First-principles data

1. (100) monoclinic Nb₄Au surface (C2/m), 20.2 Å film: DFT (PBEsol) density of states within about 0.2 eV of the Fermi level 1.073 states/eV per atom
2. monoclinic Pd₆CuAg₃Sb₂ (Cm): DFT (r2SCAN) density of states within about 0.4 eV of the Fermi level 0.359 states/eV per atom
3. rhombohedral Y₃Se₂ (R3̄c): DFT (PBEsol) (remark: without LO-TO splitting) top optical phonon 230 cm-1
4. rhombohedral MnC₂O₆ (R3̄), sheet, 1 layer: PBEsol+SOC mean electron mass 1.14 m_e
5. hexagonal MnNi₆Sb (P6̄m2): N12 (remark: not the ground state) density of states within about 0.4 eV of the Fermi level 1.082 states/eV per atom, spin polarisation near the Fermi level 4.40 %, largest spin moment on one atom 3.315 μB
6. (100) monoclinic CsCdInP₂ surface (C2/m), 20.5 Å film: hybrid DFT (HSE06) ionization energy 3.91 eV
7. In2MnZr2S6 (C2/m), (010) surface, 5.4 Å film: r2SCAN+rVV10 (remark: not the ground state) net moment 0.45 μB/atom
8. K2TaSnO6 (Fm-3m), neutral O interstitial, 30-atom cell: HSEsol (remark: doubtful: the average over energy may be far from the value at the Fermi level itself, and can even change the other way) density of states within about 0.4 eV of the Fermi level 0.408 states/eV per atom
9. (010) monoclinic La₃Ni₄Si₂ surface (C2/m), 4.0 Å film: HSE12 work function 2.71 eV
10. orthorhombic Mo₃CAs (Cmcm): DFT (r2SCAN) energy of formation -0.10 eV/atom
11. Zr3O (P6322), Bi substituting for Zr, 1 in 18: hybrid DFT (HSE06) substitution energy 1.00 eV
12. CaGeO3 perovskite (Pnma), (100) surface, 10.6 Å film: vdW-DF3-opt2 (remark: doubtful: it includes the strain energy of another functional's geometry) surface energy 1.35 J/m2